First-principles data

| compound | space group | case | method | remark | result |
|---|---|---|---|---|---|
| HfNb2Mo | P4/mmm | Cr substituting for Nb, 1 in 16 | DFT (PBEsol) | - | mean density of states in a window of roughly ±0.4 eV centred on E_F 1.157 states/eV per atom |
| Sr4NbSb3O14 | Cm | - | SOGGA11 | doubtful: it includes the strain energy of another functional's geometry | E_mix (ref. Sr2Nb2O7 and Sr2Sb2O7, both Cmc21) -8.442 meV per atom |
| Mg3CdZn4O8 | C2, no. 5 | - | HSE06 hybrid DFT | doubtful: it includes the strain energy of another functional's geometry | formation enthalpy -1.91 eV/atom |
| scheelite hafnium germanate | - | bromine atom occupying an oxygen lattice site (Br_O), 1 out of 16 | r2SCAN meta-GGA | - | total magnetization of the cell 1 Bohr magnetons; highest spin magnetic moment among all atomic sites 0.193 Bohr magnetons |
| Ta2Cr2O11 | R-3m, no. 166 | hydrogen atom occupying an oxygen lattice site (H_O) (site 3 of 3), 1 out of 22 | DSH | doubtful | calculated largest E_g near the Fermi energy 3.334 eV |
| Ba3Cu2Si4 | C2/m, no. 12 | (110) surface plane, 7.7 Å thin film | WC | doubtful: it includes the strain energy of another functional's geometry | surface formation energy 0.78 J/m² |
| NiFe2Se4 | C2/m, no. 12 | (110) surface plane, 9.9 Å thin film | BEEF-vdW | doubtful | mean density of states in a window of roughly ±0.2 eV centred on E_F 0.700 states/eV per atom; spin polarisation of the electronic states near the Fermi level -4.30 %; highest spin magnetic moment among all atomic sites 2.580 Bohr magnetons |
| Sc3P2Bi | P6_3/mmc, no. 194 | neutral scandium vacancy defect (Vac_Sc) (3-fold site), simulation box of 36 atoms | r2SCAN meta-GGA | - | mean outward relaxation of the nearest neighbours around the defect 0.064 angstrom; largest host-atom relaxation distance 0.129 angstrom |